## Hg2Cd3ZnSe4Te2 (#8)
r2SCAN+rVV10 results
ΔH_mix relative to Cd2HgSe2Te (P3m1) and Zn2HgSe2Te (P3m1): 7.193 meV per atom